DD-r2SCAN run on rutile GeO2 in P42/mnm, No. 136, Zn_Ge center, in its lowest form at each charge (remark: not checked against measurements) finished: acceptor ionization energy (0/−) = 1.24 eV, pressure derivative of the (0/-1) level position above the valence-band maximum = -19 meV/GPa, pressure dependence of the (0/-1) level depth below EC, d(EC − ET)/dP = 71 meV/GPa
r2SCAN+rVV10 run on a 2-atom Ag cluster on monolayer WS2, unreacted with the surface (remark: this method missed its lab check) finished: energy of the heaped or upright form less the flat-lying form = 0.03 eV
PBEsol ΔSCF on r2SCAN+rVV10 geometries run on p(2×1)-O/Mo(110) (0.5 ML, threefold hollow), C atom (bonded to 3 H and C; one of 2 alike) of intact adsorbed AlMe2(OiPr), coverage 0.89 per nm² (remark: not checked against measurements; at best metastable, as a reacted form is lower) finished: core-level C 1s binding-energy shift (relative to C bonded to 3 H and C in gaseous AlMe2(OiPr), after adding the adsorbate-free surface's work function) = -0.73 eV
GGA-PBEsol run on Ru adatom on pseudomorphic 2 ML Mo/Ta(110) (remark: not checked against measurements; the added element's arrangement is assumed) finished: Ea for hopping along the fast-diffusion direction = 0.642 eV
transition-state theory on ωB97M-V//r2SCAN+rVV10 run on OH-terminated a-SiO2 (4.1 groups/nm²) following O–H* + Ru(tmm)(CO)3(g) → O–Ru(CO)3(tmm·H)*, reaction Ru(CO)3(tmm·H)* + H2 → RuH(CO)3(tmm·H)* + H* (with that H on an atom that held the fragment), 1.45 nm² cell, gas at 10 Pa (remark: not checked against measurements; a by-product's leaving isn't counted; a product has no bond to the surface, and might desorb; one patch of a glass that a learned potential made; other bonds change too; the product can fall back, so it assumes a further step that takes 1 s; the slab has a lower form; with estimated vibrations) finished: log10 of the net rate per site in s⁻¹ at 150 °C, for this reaction in the absence of competing ones = -12.5, log10 of the net rate per site in s⁻¹ at 250 °C, for this reaction in the absence of competing ones = -9.5, log10 of the net rate per site in s⁻¹ at 350 °C, for this reaction in the absence of competing ones = -7.9, log10 of the net rate per site in s⁻¹ at 450 °C, for this reaction in the absence of competing ones = -8.1
ωB97M-V/SMD//B3LYP-D4 with no outer waters run on aqueous-phase [Co(HO2)(OH)(H2O)4], octahedral, quartet, ligand bound by 1 O, protonated at O; ligand, in any protonation state: peroxide finished: HOMO energy level (E_HOMO) = -8.666 eV, LUMO eigenvalue (state may have diffuse character) = 0.599 eV, implicit solvation energy = -208.2 kJ mol⁻¹, electric dipole moment = 13.05 D
a collision-limit estimate on PBE0-D3(BJ) run on gas-phase reaction CoF2 → CoF + F (remark: not checked against measurements) finished: log10 of the upper-bound first-order rate constant (s⁻¹) in the high-pressure limit at 200 °C = -40.8, log10 of the upper-bound first-order rate constant (s⁻¹) in the high-pressure limit at 300 °C = -30.8, log10 of the upper-bound first-order rate constant (s⁻¹) in the high-pressure limit at 400 °C = -23.8
B2GP-PLYP-D3(BJ)//ωB97X-D3(BJ) run on gaseous Ru(acac)(CO), name: (acetylacetonato)(carbonyl)ruthenium (remark: not checked against measurements; a ground state's spin is unsure; not a one-electron transition, so may not be a spectrum's first strong band) finished: vertical detachment energy of the anion = 2.03 eV